First-principles data

subsurface H interstitial in Cu(111), 2.0 H atoms/nm², most stable site up to 2.15 Å deep; RPBE on rescaled rev-vdW-DF2 geometries (remark: the same calculation in rev-vdW-DF2 missed its lab check on pure metals); energy change per hydrogen atom absorbed from H$_2$ gas (negative if energy is released) 0.60 eV; relative energy vs. surface H 0.67 eV
atomic sulfur incorporated interstitially just below the Al-terminated (100) facet of RuAl, 1.4 S atoms/nm², most stable site up to 2.15 Å deep; BEEF-vdW on rescaled rev-vdW-DF2 geometries (remark: the same calculation in rev-vdW-DF2 missed its lab check on pure metals; a host atom moved far off its site; metastable, as a structure with a displaced host atom lies over 1 eV lower); E$_{abs}$(S) relative to gas-phase H$_2$S minus H$_2$ (negative = energetically favorable) 2.47 eV; relative energy vs. surface S 4.24 eV